Simulation summary

- monoclinic ZnAl6SnN8 (space group Pm), substitutional O on the N site (O_N) (site 4 of 6), 1/16 substitution: PBE+D3 computed largest gap near EF 1.110 eV, computed gap between the highest occupied and lowest unoccupied levels 0.000 eV
- trigonal KNaGe7 (space group P3m1), (11-20) facet, 6.3 Å thick film: DFT-PBE (remark: doubtful) DOS near EF (about ±0.2 eV) 0.172 states/eV per atom